At the HSE06 ΔSCF on r2SCAN geometries level, a missing selenium atom next to a missing zinc atom (V(Se)–V(Zn)) in zinc-blende ZnSe in F-43m (charge -2, atom: Zn with 3 Se at 2.55 to 2.61 Å and 2 Zn at 2.89 Å, 1.8 Å from the defect) (remark: such values missed their lab check, which had only other elements) shows a ΔBE(Zn 2p) vs. defect-free bulk of -0.52 eV.
According to r2SCAN, arsenic on a lattice site next to a single vacancy (As(Ge)–V(Ge)) in Ge-I (using measured cell parameters, net charge -1) (remark: such values missed their lab check; the ground state's spin is unsure; one k-point can split like atoms by about 0.3 eV) has an initial-state Ge 2p core-level binding energy shift relative to the pristine crystal for an atom 2.6 Å from the defect center of -0.79 eV, a mean initial-state Ge 2p binding energy shift of 2 atoms at 2.7 Å from the defect centre, relative to the pristine crystal of -0.01 eV, a mean initial-state Ge 2p binding energy shift of 3 atoms at 3.1 Å from the defect centre, relative to the pristine crystal of -0.04 eV, a mean initial-state Ge 2p binding energy shift of 2 atoms at 3.9 Å from the defect centre, relative to the pristine crystal of -0.02 eV, an initial-state chemical shift of the germanium 2p binding energy with respect to the defect-free host, averaged over 2 atoms 4.1 Å from the defect centre (3rd of 3 environments at that distance in descending order of value) of -0.40 eV and a Ge 2p binding-energy shift from the defect-free crystal in the initial-state approximation (average of 2 atoms 4.1 Å from the defect center, 2nd highest shift of 3 distinct groups at that distance) of -0.30 eV.
According to r2SCAN, As on Ga's site near the interface of Al2O3 on As-terminated GaAs(001) (8.1 Å into the GaAs from interface 2, the lower As-terminated (001) face of GaAs against Al2O3, at a site bonded to 4 As) (remark: one site in one model; the same calculation in HSE06 missed its lab check) has an effective correlation energy U_eff at charge state +1 of 0.37 eV.
At the r2SCAN level, a Zn atom (bonded to 4 O; 3.40 Å from the defect) at an O vacancy with one H 2.4 Å away (charge -1; as H on metal; the missing O was bonded to 2 In, 1 Ga and 1 Zn; the metals nearest to the vacant site are In at 1.7 Å, Ga at 1.9 Å, Zn at 2.3 Å, In at 2.6 Å and Zn at 3.4 Å) in amorphous In-Ga-Zn oxide (In:Ga:Zn = 1:3:6) (remark: not checked against measurements; a learned potential made the glass; it may ionize in a larger cell; metals trap two of the electrons, and in HSE06 such forms are almost never as stable as charge +1; without the cell's charged background, about 0.2 eV higher per unit of positive charge; with the core hole its sign may differ) shows a Zn 1s binding energy shift without final-state effects, relative to the Zn average in the defect-free film of -0.03 eV and an initial-state ΔBE(Zn 1s) vs. the same atom without the defect of 0.03 eV.
According to r2SCAN on HSE06 geometries, iron substituting for gallium next to beryllium at an interstitial site (Fe(Ga)–Be(i)) in α-GaN (charge +2, spin 5/2, about Cs symmetry, nucleus: Ga with 4 N at 1.94 to 1.96 Å, 3.22 Å from the atom with the most spin, mean of 2 alike) (remark: the isotropic part lacks core polarization; in a test radical the isotropic part was over 25% off the all-electron value) has a ⁶⁹Ga isotropic hyperfine coupling of 5.75 MHz and a ⁶⁹Ga anisotropic hyperfine parameter b (A∥ = a + 2b) of 1.14 MHz.
At the r2SCAN+rVV10 level, an isolated Hf adatom on Rh(111) (remark: this method missed its lab check on barriers; the slab's magnetism may be an artefact) shows a lowest-barrier direction's hop activation energy of 0.327 eV.
According to ωB97X-D3(BJ), the initial complex of NiCl2 with Zn(C2H5)2 on the gas-phase ligand-exchange pathway to Ni(C2H5)Cl + Zn(C2H5)Cl (triplet electronic state) has a Zn–Cl distance (bond formed in the reaction) of 2.41 Å and a bond order (Mayer) of the Zn–Cl bond formed on going from reactants to products of 0.45.
At the r2SCAN on HSE06 geometries level, gallium substituting for hafnium next to hydrogen at an interstitial site (Ga(Hf)–H(i)) in HfZrO4 in Pc (polar orthorhombic phase, Hf and Zr in alternate (001) planes, charge +1, spin 1/2, about C1 symmetry, nucleus: O with 2 Hf at 2.10 to 2.18 Å, 1 Zr at 2.25 Å and 1 O at 2.27 Å, 2.27 Å from the atom with the most spin) (remark: a lower, rearranged state exists) shows a ¹⁷O quadrupolar coupling constant CQ of -5.13 MHz and a net unpaired spin inside the atomic Voronoi polyhedron of 0.380 electrons.
At the LC-ωPBE-D3(BJ)/SMD//B3LYP-D4 level, the aqueous-phase reaction of OH⁻ and N(CH3)4⁺ with the silicon cluster model Si(SiH3)2F-SiH3 that breaks the Si–Si bond (associative reaction path, 1 M etchant as a preformed complex, 3 added explicit waters) (remark: this method missed its lab check) shows a Gibbs free energy of association of the separated reactants into the reactant complex at 25 °C of 16.7 kJ/mol, a Gibbs free energy of the intermediate (adduct) relative to the separated reactants at 25 °C of -10.0 kJ/mol, a ΔG(TS2) vs. separated reactants (Si-Si breaks, H transfer, 25 °C) of 30.8 kJ/mol and a product-complex free energy at 25 °C, referenced to the free reactants of -92.1 kJ/mol.
At the harmonic transition-state theory on optB88-vdW//rev-vdW-DF2 level, the reaction SiHCl3* → SiCl3* + H* on Ru/Si-terminated CsCl-type RuSi(110) precovered with 14.4 Si per nm² (0.97 nm² cell) (remark: the same calculation in rev-vdW-DF2 missed its lab check on clean surfaces' barriers; the surface itself rearranges) shows a log10(k_rev/s⁻¹) at 300 °C, per site at unit coverages of 0.2.
At the r2SCAN+rVV10 level, the band of the antisymmetric deformation of CH3 bonded to C (mixed with the antisymmetric deformation of CH3 bonded to N; 3 modes per cell) at the reacting site before the step N-Hf(NH2)(NEtMe)2* + NH3 → N-Hf(NH2)2(NEtMe)* + HNEtMe (earlier: Hf(NEtMe)4 binds at N-H and loses NEtMe as HNEtMe, then NH3 replaces the grafted group's NEtMe with NH2, releasing HNEtMe) on β-Si3N4(0001) with surface densities of 6.0 nm⁻² for NH2 and 6.0 nm⁻² for NH (in-plane cell area of 1.5 nm²) (remark: not checked against measurements) shows an infrared band strength per cell for out-of-plane polarisation of 7.5 km/mol.
According to LAK on r2SCAN geometries, a Zn atom (bonded to 4 O; 2.81 Å from the defect) at an O vacancy (charge 0; the missing O was bonded to 2 Ga and 1 Zn; nearest metals Ga at 1.7 Å, Ga at 1.7 Å, Zn at 2.8 Å, Ga at 3.2 Å and Ga at 3.3 Å) in amorphous indium gallium zinc oxide with an atomic ratio of In:Ga:Zn = 1:3:2 (remark: such values missed their lab check; a learned potential made the glass) has a ⁶⁷Zn C_Q of 36.1 MHz.
At the optB88-vdW//rev-vdW-DF2 level, the reaction Ru(C2H5)Cp(CO)2* → Ru(C2H5)(CO)2* + (Cp)* on Ru(10-15) precovered with 8.9 CO per nm² (1.69 nm² cell) (remark: the same calculation in rev-vdW-DF2 missed its lab check on clean surfaces' barriers; the barrier may be far too high, as the path may not begin at the reactant's lowest pose; DFT didn't follow the whole path) shows an Ea from the adsorbed reactant of 1.39 eV.
At the binary-encounter-Bethe (BEB) theory on G0W0 levels//ωB97X-D3(BJ) level, gaseous Al(vinyl)Cl2 (name: dichloro(vinyl)aluminium) (remark: not checked against measurements) shows an electron energy at the ionization cross section maximum of 68 eV.
At the r2SCAN level, H interstitial in amorphous In-Ge-O (In:Ge = 5:1) (q = -1, H–In = 1.88 and 1.95 Å, nearest O at 2.45 Å from H) (remark: a learned potential made the glass; this method's wavenumbers just missed their lab check) shows a wavenumber of the stiffest harmonic H mode of 1372 cm⁻¹ and a Bader charge of H of -0.44 e.
At the r2SCAN level, C diffusion along the coincidence interface of W(001) with TiN(001) (coincidence-site match of 8:9 surface cells, θ = 45°, TiN strain -0.2%, -0.2%) (remark: this method missed its lab check; an idealized interface) shows a ΔE_sub of C relative to the most stable C state there of 0.26 eV and a ΔE(C_i) relative to the most stable C state there of 0.00 eV.
According to HSE06, an O atom (bonded to 2 Hf at 1.99 to 2.66 Å and 1 Zr at 2.02 Å; 2.9 Å from the defect's centre; 3.1 Å into the orthorhombic Hf0.5Zr0.5O2 from the interface) at an O vacancy (charge 0; 4.5 Å into the orthorhombic Hf0.5Zr0.5O2 from the interface) in a stack of o-Hf0.5Zr0.5O2(100)/a-SiO2 heterostructure (remark: one small model of the interface; the alloy is an ordered stand-in) has an oxygen partial atomic charge (IAO scheme, ground state) of -0.76 e.
At the DD-PBE0 on r2SCAN geometries level, an extra Rh atom in amorphous ZrO2 (charge +2, Fermi level at mid-gap, mean over cells' lowest sites) (remark: not checked against measurements; a learned potential made the glass) shows an E_sol vs. isolated Rh atom of -3.64 eV.
According to PBEsol ΔSCF on r2SCAN+rVV10 geometries, a surface Al atom (bonded to 3 N; 2.0 Å below the adsorbate-free surface's top heavy atom) beside intact adsorbed HNMe2 on AlN (0001) face with adsorbed fluorine (F/top-layer Al atomic ratio = 0.75) (adsorbate coverage of 1.00 per nm²) (remark: its lab check passed, but had no case like this; the slab has an unscreened polarization field; the slab's own field lowers the top's lines by roughly 0.55 eV against the substrate's; a bond of the surface opens) has an Al 2p3/2 chemical shift referenced to the substrate's own Al 2p3/2 line of 0.60 eV.
At the HSE06 level, Ti on Hf's site in HfSiO4 in I41/amd (charge -1, spin 1/2, about D2d symmetry, nucleus: O with 1 Si at 1.63 Å and 2 Hf at 2.11 to 2.25 Å, 4.35 Å from the atom with the most spin, mean of 8 alike) shows an isotropic part of the ¹⁷O hyperfine tensor of -0.32 MHz, an A_dip(¹⁷O) (A∥ = A_iso + 2A_dip) of -0.16 MHz and a net unpaired spin inside the atomic Voronoi polyhedron of 0.000 electrons.
At the r2SCAN+rVV10 level, monolayer PtSe2 on a polar monolayer of α-In2Se3-type Al2Se3 (1×1 on 1×1 cells, the polar layer strained to fit, the polar layer's dipole away from PtSe2, which lies on its sixfold side) (remark: not checked against measurements) shows a valence-band offset ΔEv (PtSe2 minus polar layer) of 0.915 eV, an E_VBM(PtSe2) − E_vac(below the polar layer) of -3.817 eV, a CBO (PtSe2 CBM minus polar-layer CBM) of 0.607 eV and a vacuum-aligned CBM of PtSe2 (vacuum reference below the polar layer) of -2.209 eV.
At the r2SCAN level, an O atom (bonded to 4 In; 3.14 Å from the defect) at an O vacancy (charge 0; the missing O was bonded to 1 In and 2 Zn; nearest metals Zn at 1.6 Å, Zn at 1.6 Å, In at 1.8 Å, In at 3.1 Å and In at 3.6 Å) in amorphous In-Zn-O with In:Zn = 5:1 (remark: not checked against measurements; a learned potential made the glass; with the core hole its sign may differ) shows an O 1s binding energy shift without final-state effects, relative to the O average in the defect-free film of 0.18 eV and an initial-state ΔBE(O 1s) vs. the same atom without the defect of -0.11 eV.
At the LAK on r2SCAN geometries level, a Zn atom (bonded to 4 O; 3.84 Å from the defect) at two interstitial H from a split H2 (charge 0; as one H on metal and a hydroxyl; the metals nearest to either H are Zn at 1.7 Å, Zn at 1.8 Å, In at 2.7 Å, Zn at 2.7 Å and Zn at 2.7 Å) in amorphous In-Ga-Zn oxide (In:Ga:Zn = 5:1:6) (remark: such values missed their lab check; a learned potential made the glass) shows a ⁶⁷Zn C_Q of 21.7 MHz.
At the HSE06 ΔSCF on r2SCAN+rVV10 geometries level, a surface O atom (bonded to H and Hf, and to Hf of the adsorbate; donating an H bond to O; 0.1 Å above the adsorbate-free surface's top heavy atom) beside intact adsorbed HfCp2Cl2 on hydroxylated monoclinic HfO2(-111), with 2.3 terminal OH and 2.3 bridging OH per nm² (coverage 0.76 per nm²) (remark: its lab check passed, but had no case like this) shows an O 1s BE (vs. E_vac of the adsorbate-free surface, one-point calibration to experiment) of 536.33 eV and an O 1s chemical shift referenced to the substrate's own O 1s line of 1.13 eV.